DFT results

[PBE0-D3(BJ)] gas-phase reaction SiH3(vinyl) → SiH4 + C2H2 (remark: not checked against measurements): enthalpy of activation at 298 K (one step) = 383.8 kJ/mol, entropy change from reactants to transition state at 298 K and 1 bar, one step = 10 J/(mol K)
[r2SCAN-D4//ωB97X-D3(BJ)] gas-phase oxidative addition Ir(C2H4)Cp + CH3OH → IrH(C2H4)(CH3O)Cp (remark: the same calculation in ωB97M-V missed its lab check on activation energies): enthalpy of activation at 298 K (singlet pathway, from separated reactants) = -32.1 kJ/mol
[PW6B95-D3(BJ)//ωB97X-D3(BJ)] gas-phase reaction CH3C(O)OH + cyclo[NHSiH2NHSiH2] → CH3C(O)OSiH2NHSiH2NH2, second reactant: a molecular model of a silazane ring of two Si; surface modeled: silicon nitride (remark: not checked against measurements; a structure keeps a stray imaginary mode): enthalpy of activation at 298 K (singlet pathway, from separated reactants) = -22.9 kJ/mol
[r2SCAN-D4//ωB97X-D3(BJ)] reaction of AlCl₃ with HI to form AlCl₂I and HCl in the gas phase (remark: the same calculation in ωB97M-V missed its lab check on activation energies; the saddle lies below the separated products): enthalpy of activation at 298 K (singlet pathway, from separated reactants) = -19.6 kJ/mol
[PBE0-D3(BJ)//ωB97X-D3(BJ)] exchange reaction GaF₃(g) + SiH₂Cl₂(g) → GaClF₂(g) + SiH₂ClF(g) (remark: not checked against measurements): enthalpy of activation at 298 K (singlet pathway, from separated reactants) = -32.3 kJ/mol
[ωB97M(2)//PBE0-D3(BJ)] gas-phase reaction V(NEtMe)4 + H2O → V(NEtMe)3(OH) + HNEtMe (remark: not checked against measurements; the barrier from the reactants' complex may be much higher): enthalpy of activation, ΔH‡, at T = 298 K for a single step, with separated reactants as the zero of enthalpy = 6.7 kJ/mol
[ωB97M-V//PBE0-D3(BJ)] the gas-phase reaction HfCp(NMe2)3 + HF → HfF(NMe2)3 + CpH (remark: not checked against measurements; the barrier from the reactants' complex may be much higher): enthalpy of activation, ΔH‡, at T = 298 K for a single step, with separated reactants as the zero of enthalpy = 34.1 kJ/mol, Δ‡G (one step, 298 K, 1 bar, from separated reactants) = 79 kJ/mol, Δ‡G (one step, 500 K, 1 bar, from separated reactants) = 110 kJ/mol, Δ‡G (one step, 700 K, 1 bar, from separated reactants) = 141 kJ/mol
[r2SCAN-D4//PBE0-D3(BJ)] gas-phase reaction AlMe2(NiPr2) → AlMe2(NHiPr) + propene (remark: not checked against measurements): enthalpy of activation at 298 K (one step) = 265.4 kJ/mol